Simulation summary

At the LDA level, a neutral P vacancy in K4PtP2 (R-3m) (28-atom cell, from the pure elements) (remark: doubtful: it includes the strain energy of another functional's geometry) shows a defect formation energy of 2.16 eV. According to r2SCAN, the MgCdSTe(11-20) surface (R3m) (8.6 Å thick) has an electron affinity of 3.60 eV. At the PBEsol level, a neutral F self-interstitial (F_i) in K3NaP2O6F2 (P-3m1) (supercell of 42 atoms) (remark: doubtful) shows a net spin moment of the cell of 1 μB. According to r2SCAN, Nb2AlCo5 (C222) has a mean distance from Co to its 12 nearest neighbours of 2.621 Å. At the HSE12 level, calcium orthostannate (Pbam) shows a calculated widest gap near the Fermi level of 5.006 eV and a calculated gap between filled and empty levels of 5.006 eV. Measurements on it find a band gap of 5.05 eV. At the HISS level, a slab cut parallel to the (100) plane of BaTiNiAs2 (≈12 Å thick, Ti → Hf substitution at the outermost Ti sites) shows a largest spin moment on one atom of 0.881 μB. According to r2SCAN, NaGdCoWO6 (P21) has a density of states within about 0.4 eV of the Fermi level of 0.014 states/eV per atom and a largest spin moment on one atom of 6.920 μB. At the HISS level, the FeCoNi3(001) surface (Cmcm) (5.2 Å thick) (remark: doubtful: the cells may be in different spin or electronic states, so their differences needn't come from the stated change) shows a density of states within about 0.2 eV of the Fermi level of 0.208 states/eV per atom, a spin polarisation near the Fermi level of 8.26 % and a largest spin moment on one atom of 3.452 μB. According to HSE06, CsLi3Ta4S12 (Im-3) has a calculated band gap of 0.65 eV. At the SevenNet-l3i5 (machine-learned potential) level, LaNbPO (P4/nmm) (remark: without LO-TO splitting) shows a top optical phonon of 412 cm-1. According to MS1, the K2HgSnSe4(100) surface (I-42m) (12.0 Å thick) has an electron affinity of 3.61 eV. According to PBEsol, a neutral Cu-on-Ir antisite defect (Cu_Ir) in La2Ir2Cu (C2/m) (supercell of 30 atoms) (remark: doubtful: it relaxed to a cell whose proportions differ from the given one's by over 8%) has a density of states within about 0.4 eV of the Fermi level of 0.646 states/eV per atom. At the r2SCAN level, the (110) surface of Ir3Se2Te4 (C2/m) (3.9 Å film) shows a mean distance to the nearest neighbour of 2.465 Å, a distance between the film's outermost nuclei of 2.333 Å and a shortest distance between two atoms of 2.383 Å. At the r2SCAN level, Cu10Hg4AlGa (Cmmm) shows a density of states within about 0.4 eV of the Fermi level of 0.234 states/eV per atom. According to r2SCAN+SOC, the (11-20) surface of YZrP2 (R-3m) (13.3 Å film) has a calculated band gap of 0.00 eV. According to MACE-MPA-0+D3(BJ) (machine-learned potential), Pt3Sn2SeS9 (Cm) has a bulk modulus of 53 GPa. According to HSE06, a neutral Ba monovacancy (V_Ba) in BaAgInP2 (C2/m) (supercell of 30 atoms) has a calculated widest gap near the Fermi level of 0.548 eV and a calculated gap between filled and empty levels of 0.000 eV. At the MACE-MPA-0+D3(BJ) (machine-learned potential) level, Ge substituting for Sb (Ge_Sb) (next to 6 Se) in Sb2Se2Te (R3m) (sublattice concentration 1/14) shows a substitution energy of 0.10 eV. At the AM05 level, Ga5AlPNAs4 (Cm) (remark: doubtful: it includes the strain energy of another functional's geometry) shows an energy of formation of -0.29 eV/atom. At the HISS level, the (100) surface of PtIn5 (I4/mcm) (3.5 Å film) shows a calculated band gap of 0.00 eV. At the r2SCAN+SOC level, the Ga3NAsSb(100) surface (Imm2) (11.2 Å thick) shows a density of states within about 0.2 eV of the Fermi level of 0.091 states/eV per atom. At the LDA level, the (010) surface of BaAu2GeTe4 (I222) (15.9 Å film) shows a calculated smallest direct gap of 0.533 eV. According to PBEsol, SnCdSTe (Pmmn) has a volume of 25.3 Å³/atom. According to r2SCAN, Ba2CaB2S6 (C2/m) has a lattice constant a of 11.56 Å, a lattice constant b of 6.581 Å and a lattice constant c of 8.012 Å. At the HSE06 level, the (100) surface of Ni4Cu5 (I4/mmm) (11.2 Å film) shows a calculated band gap of 0.00 eV. At the PBEsol level, the VMo3Ga2C2(11-20) surface (P3m1) (6.0 Å thick) shows a surface energy of 2.69 J/m2. According to HSEsol+SOC, the CsTiSeS2(100) surface (P-1) (16.1 Å thick) has a calculated band gap of 1.80 eV. According to PBEsol+SOC, the V3Co7(100) surface (C2/m) (6.2 Å thick) (remark: doubtful) has a work function of 4.01 eV. At the PBEsol+D3 level, a neutral Na monovacancy (V_Na) (next to 4 Bi, 1 Cs and 6 Na) in ordered Cs0.5Na2.5Bi (P3m1) (relative to the pure elements, supercell of 32 atoms) (remark: doubtful: it includes the strain energy of another functional's geometry) shows a defect formation energy of 1.28 eV. According to r2SCAN, P substituting for S (P_S) in a sheet of NbS2H (sublattice concentration 1/18) (remark: doubtful) has an electron affinity of 6.34 eV. According to r2SCAN, the Ti2CoGa3(10-10) surface (P63/mmc) (4.3 Å thick) has a work function of 4.02 eV. At the PET-MAD-S 1.6 (machine-learned potential) level, La2Ru4AlIn3B2 (I4mm) shows a shear modulus (Hill average) of 68.84 GPa, a Young's modulus (Hill average) of 172.1 GPa, a highest zone-centre vibration of the computed cell of 555.4 cm⁻¹, an energy of mixing from LaRu2Al2B and LaRu2In2B in the P4/mmm structure of -6.511 meV/atom, a Poisson's ratio (Hill average) of 0.250 and a longitudinal speed of sound in a polycrystal of 5.002 km/s.